PbAl2GeI2, 2D form, parallel bilayer, I-on-Pb stacking by PBE+D3(BJ) -> near-Fermi-level density of states (DOS, window half-width ≈ 0.2 eV) 0.344 states/eV per atom, interlayer binding energy Eb of the two sheets 0.270 J/m²
germanium diselenide (GeSe2), 2D form, bilayer, one layer rotated by 180°, Se directly above Se by DFT (PBE) -> near-Fermi-level density of states (DOS, window half-width ≈ 0.2 eV) 0.302 states/eV per atom
TaSe2, sheet, two layers, parallel, Se over a hollow by DFT-LDA -> near-Fermi-level density of states (DOS, window half-width ≈ 0.2 eV) 0.801 states/eV per atom
In2Te3, sheet, two layers, parallel, Te over In by DFT-LDA -> near-Fermi-level density of states (DOS, window half-width ≈ 0.2 eV) 0.550 states/eV per atom
zirconium ditelluride (ZrTe2), 2D form, 2L, parallel orientation, Te eclipsing Te by LDA (VWN) -> near-Fermi-level density of states (DOS, window half-width ≈ 0.2 eV) 0.330 states/eV per atom
Cr2S2Se, 2D form, parallel bilayer, S-on-Cr stacking by PBE+D3(BJ) -> near-Fermi-level density of states (DOS, window half-width ≈ 0.2 eV) 0.684 states/eV per atom, spin polarization P close to the Fermi level 12.78 %, largest on-site spin moment 2.282 Bohr magnetons
HfSeTe, 2D form, 2L, parallel orientation, Te eclipsing Te by DFT-LDA -> near-Fermi-level density of states (DOS, window half-width ≈ 0.2 eV) 0.235 states/eV per atom
HgGeSe2, 2D form, bilayer, 180° twist, Se on top of Hg by r2SCAN meta-GGA -> near-Fermi-level density of states (DOS, window half-width ≈ 0.2 eV) 0.150 states/eV per atom
InYCl2, 2D form, bilayer, one layer rotated by 180°, Cl directly above Cl by LDA (VWN) -> near-Fermi-level density of states (DOS, window half-width ≈ 0.2 eV) 0.984 states/eV per atom
TiSSe, 2D form, parallel bilayer, Se-on-S stacking by DFT-LDA -> near-Fermi-level density of states (DOS, window half-width ≈ 0.2 eV) 0.260 states/eV per atom
titanium diselenide (TiSe2), 2D form, 2L, parallel orientation, Se eclipsing Se by r2SCAN+D3(BJ) -> near-Fermi-level density of states (DOS, window half-width ≈ 0.2 eV) 0.248 states/eV per atom, interlayer binding energy Eb of the two sheets 0.266 J/m²
niobium disulfide (NbS2), 2D form, bilayer, one layer rotated by 180°, S at the hollow site by DFT-LDA -> near-Fermi-level density of states (DOS, window half-width ≈ 0.2 eV) 0.823 states/eV per atom
NbSSe, 2D form, bilayer, 180° twist, Se on top of S by DFT-LDA -> near-Fermi-level density of states (DOS, window half-width ≈ 0.2 eV) 0.887 states/eV per atom, interlayer binding energy Eb of the two sheets 0.153 J/m²
InAuSe2, 2D form, parallel bilayer, Au-on-Se stacking by PBE+D3 -> near-Fermi-level density of states (DOS, window half-width ≈ 0.2 eV) 0.148 states/eV per atom
TaSSe, 2D form, bilayer, parallel stacking, Se above a hollow site by rev-vdW-DF2 -> near-Fermi-level density of states (DOS, window half-width ≈ 0.2 eV) 0.801 states/eV per atom, interlayer binding energy Eb of the two sheets 0.427 J/m²
TaS2, sheet, two layers, turned 180°, S over Ta by r2SCAN+D3(BJ) -> near-Fermi-level density of states (DOS, window half-width ≈ 0.2 eV) 0.516 states/eV per atom, interlayer binding energy Eb of the two sheets 0.417 J/m²